DFT results

* amorphous InGaZnO_x (In/Ga/Zn molar ratio 1/1/4), O atom (bonded to 4 Zn; to 1 In and 3 Zn without the defect; 3.36 Å from the defect) at interstitial H (charge -1; as a hydroxyl; nearest metals Zn at 2.5 Å, In at 2.5 Å, Zn at 2.6 Å, Zn at 2.6 Å and In at 2.7 Å): HSE06 on r²SCAN geometries (remark: such values missed their lab check; a learned potential made the glass; it may ionize in a larger cell; metals trap two of the electrons, and in HSE06 such forms are almost never as stable as charge +1; includes a lasting rearrangement of the glass) quadrupole coupling C_Q of ¹⁷O 3.63 MHz
* amorphous InGaZnO4, O atom (bonded to 1 In, 1 Ga and 1 Zn; 3.77 Å from the defect) at an O vacancy (charge 0; the missing O was bonded to 1 In, 2 Ga and 1 Zn; nearest metals In at 1.6 Å, Zn at 2.0 Å, Ga at 2.3 Å, Ga at 2.5 Å and Ga at 2.8 Å): r²SCAN (remark: such values missed their lab check; a learned potential made the glass; the sign means little, as η is near 1) quadrupole coupling C_Q of ¹⁷O -4.42 MHz, field-gradient asymmetry η 0.91
* amorphous InGaZnO_x (In/Ga/Zn molar ratio 4/2/3), O atom (bonded to 3 In and 1 Zn; 3.27 Å from the defect) at an O vacancy holding one H (charge -1; as H on metal; the missing O was bonded to 1 In, 1 Ga and 2 Zn; nearest metals In at 1.4 Å, In at 2.1 Å, In at 2.1 Å, Zn at 3.0 Å and Ga at 3.4 Å): LAK on r²SCAN geometries (remark: such values missed their lab check; a learned potential made the glass; metals trap two of the electrons, and in HSE06 such forms are almost never as stable as charge +1) quadrupole coupling C_Q of ¹⁷O -2.41 MHz
* a-In-Zn-O (cation ratio In:Zn = 2:1), O atom (bonded to 3 In and 1 Zn; 2.99 Å from the defect) at interstitial H (charge +1; as a hydroxyl; nearest metals Zn at 2.3 Å, In at 2.6 Å, In at 2.7 Å, In at 2.8 Å and In at 2.8 Å): HSE06 on r²SCAN geometries (remark: such values missed their lab check; a learned potential made the glass) quadrupole coupling C_Q of ¹⁷O 1.77 MHz